Within r²SCAN, Na2PdPb [C2/m] is found to have an imaginary part of the interband dielectric function at 0.5 eV of 51, an imaginary part of the interband dielectric function at 0.75 eV of 33, an imaginary part of the interband dielectric function at 1 eV of 21, an imaginary part of the interband dielectric function at 1.25 eV of 15, an imaginary part of the interband dielectric function at 1.5 eV of 16 and an imaginary part of the interband dielectric function at 2 eV of 10. Within r²SCAN, SnPd₂LaSb [P4/nmm, no. 129] is found to have an imaginary part of the interband dielectric function at 0.5 eV of 50, an imaginary part of the interband dielectric function at 0.75 eV of 31, an imaginary part of the interband dielectric function at 1 eV of 21, an imaginary part of the interband dielectric function at 1.25 eV of 14, an imaginary part of the interband dielectric function at 1.5 eV of 13 and an imaginary part of the interband dielectric function at 2 eV of 15. Within r²SCAN, Sn₆In₅ [C2/m, no. 12] is found to have an imaginary part of the interband dielectric function at 3 eV of 9.9 and an imaginary part of the interband dielectric function at 5 eV of 2.2. Ni₄Ca₃Ge₄ [I4̄3m, no. 217] was studied in r²SCAN, where its imaginary part of the interband dielectric function at 3 eV equals 11 and its imaginary part of the interband dielectric function at 5 eV equals 8.0. Pd₂Sr₂Ge [Fdd2, no. 43] was studied in r²SCAN, where its imaginary part of the interband dielectric function at 3 eV equals 7.8 and its imaginary part of the interband dielectric function at 5 eV equals 4.9. Within r²SCAN, CaZn4Si3 [P4/mmm] is found to have an imaginary part of the interband dielectric function at 3 eV of 27 and an imaginary part of the interband dielectric function at 5 eV of 6.8. Within r²SCAN, Hg₂Ag₂CsF₇ [I4/mmm, no. 139] is found to have an imaginary part of the interband dielectric function at 0.5 eV of 0.00, an imaginary part of the interband dielectric function at 0.75 eV of 0.00, an imaginary part of the interband dielectric function at 1 eV of 0.00, an imaginary part of the interband dielectric function at 1.25 eV of 0.06, an imaginary part of the interband dielectric function at 1.5 eV of 0.31 and an imaginary part of the interband dielectric function at 2 eV of 0.40. Ba2Pt6AlGe [C2/m] was studied in r²SCAN, where its imaginary part of the interband dielectric function at 0.5 eV equals 48, its imaginary part of the interband dielectric function at 0.75 eV equals 28, its imaginary part of the interband dielectric function at 1 eV equals 21, its imaginary part of the interband dielectric function at 1.25 eV equals 20, its imaginary part of the interband dielectric function at 1.5 eV equals 20 and its imaginary part of the interband dielectric function at 2 eV equals 20.